Simulation summary

CH3C(CH)N/W(110) was studied in rev-vdW-DF2 (remark: this method missed its lab check), where its formation energy (against CH4(g), NH3(g) and H2(g)) equals 0.75 eV.